Computed values

P42/nmc tetragonal HfO2, Sc on 6.25% of cation sites, compensating O vacancies on 1.56% of O sites, epitaxial constraint: polar phase (111), biaxial strain +1%, orientation of lowest energy for this phase, 1 SQS, Hf30Sc2O63 / LDA (remark: the same calculation in r2SCAN+rVV10 missed its lab check; the tetragonal cell is distorted, and is tetragonal only on average) / mean static permittivity (at fixed strain): 30.0 / static permittivity normal to the film (at fixed strain, with its fourfold axis at about 55° to the film's normal): 28.8 / lowest principal static permittivity (at fixed strain): 20.8 / middle principal static permittivity (at fixed strain): 33.1 / highest principal static permittivity (at fixed strain): 36.2
interstitially incorporated H close to where the Al2O3 film meets the 4H-SiC(0001) substrate, 4.8 Å into the 4H-SiC from interface 2, the C face, (000-1), of 4H-SiC against Al2O3, bonded to 1 C + 1 Si at charge +1, bonded to 3 Si at charge -1 / TASK (remark: one site in one model; a metastable level in HSE06; the same calculation in HSE06 missed its lab check) / transition level above valence band of 4H-SiC (+1/0): 2.17 eV / transition level above valence band of 4H-SiC (0/-1): 0.71 eV
C (Fd-3m), B on C's site next to Ge on C's site, charge +1, C3v symmetry, atom: the defect's B, with 3 C and 1 Ge as neighbours / PBEsol at r2SCAN's lattice / single-atom (Einstein) wavenumber (stiffest axis, with all other atoms held): 1021 cm-1
gaseous GeMe2(tBu), name: (tert-butyl)dimethylgermanium / ωB97X-D3(BJ) / zero-point energy: 5.303 eV
gas-phase dissociation Ir(EtCp)(C2H4)2 → Ir(C2H4)2 + EtCp / PBE0-D3(BJ)//ωB97X-D3(BJ) (remark: not checked against measurements) / bond dissociation energy at 0 K: 3.78 eV
interstitial O in a stack of orthorhombic Hf0.5Zr0.5O2 between TiN(111) electrodes with 5.6 more O per nm², 5.5 Å from the electrode's outer plane at interface 1, in the orthorhombic Hf0.5Zr0.5O2, 6.3×10¹³ per cm² / LAK (remark: one site in one model; the oxide holds a little charge at the Fermi level) / charge state at the electrode's Fermi level: -2 e
wurtzite AlN with Sc on 8.33% of the cation sites, (0001) film at -2% biaxial strain, one quasi-random Al44Sc4N48 cell, single domain / r2SCAN+rVV10 (remark: not checked against measurements) / elastic constant C11: 411 GPa / elastic constant C12: 170 GPa / elastic constant C13: 122 GPa / elastic constant C33: 388 GPa / elastic constant C44: 105 GPa
indium(III) arsenide, point defect Zr_{In}, defect charge of +1 / PBEsol / distance from Zr to As (the 4 nearest As): 2.61 Å
interstitial Co in amorphous SiO2, in the +2 charge state, mean over the most stable site of each cell / r2SCAN (remark: a learned potential made the glass) / Bader charge of Co: 1.41 e / net spin moment: 3 μB
amorphous oxide of Ga and Zn in the atomic ratio 1:1, O atom (bonded to 1 Ga and 3 Zn; 2.89 Å from the defect) at an O vacancy (charge 0; the missing O was bonded to 3 Ga; nearest metals Ga at 1.5 Å, Ga at 1.7 Å, Ga at 2.7 Å, Zn at 3.1 Å and Zn at 3.2 Å) / r2SCAN (remark: not checked against measurements; a learned potential made the glass; with the core hole its sign may differ) / initial-state O 1s binding-energy shift (relative to its element's mean in the defect-free film): 0.43 eV / initial-state O 1s binding-energy shift (relative to the same atom without the defect): 0.04 eV
the gas-phase dissociative electron attachment e⁻ + Rh(SiH3)(CO)4 → Rh(CO)4 + SiH3⁻ / B2GP-PLYP-D3(BJ)//ωB97X-D3(BJ) (remark: not checked against measurements) / thermochemical threshold energy at 0 K: 1.70 eV
amorphous Al2O3 with 7.2 OH per nm², reaction MoCl5 → MoCl4* + Cl* (with one of the surface's O pulled off it and onto the Mo in the product's settled form, so that the unit has no bond to the surface), 1.11 nm² cell / HSE06-D3(BJ)//r2SCAN+rVV10 (remark: not checked against measurements; one patch of a glass that a learned potential made; other bonds change too; the slab has a lower form) / reaction energy (from the separated reactants to the adsorbed products, with the surface annealed): -3.46 eV